Calculated properties

At the GGA-PBE level, the (11-20) surface of NiAl3 (R-3m) (5.7 Å film) shows a specific surface energy of 1.25 J m-2.
According to MACE-MPA-0 (machine-learned potential), a (11-20) slab of hexagonal MnZnO2 (P-6m2, no. 187) (7.1 Å film) (remark: not the ground state) has a specific surface energy of 0.85 J m-2.
At the GGA-PBEsol level, a (100) slab of orthorhombic Ga2PAs (Pmn21, no. 31) (5.9 Å film) shows a specific surface energy of 0.82 J m-2.
At the TPSS level, a (100) slab of orthorhombic InGa2N3 (Cmc21, no. 36) (14.9 Å film) (remark: doubtful: it includes the strain energy of another functional's geometry) shows a specific surface energy of 1.66 J m-2.
According to PBE+D3, a (11-20) slab of trigonal MgHgZnTe3 (P3m1, no. 156) (11.2 Å film) (remark: doubtful: it includes the strain energy of another functional's geometry) has a specific surface energy of 0.35 J m-2.
At the PET-OMat-S (machine-learned potential) level, a (110) slab of B1 zirconium mononitride (4.9 Å film) shows a specific surface energy of 2.44 J m-2.
At the r²SCAN+D3(BJ)-ATM level, a (11-20) slab of rhombohedral KO3Br (R3m, no. 160) (17.8 Å film) shows a specific surface energy of 0.27 J m-2.
According to PET-OMAD-S (machine-learned potential), a (001) slab of tetragonal tin(II) fluoride (SnF2) (P41212, no. 92) (10.7 Å film) has a specific surface energy of 0.19 J m-2.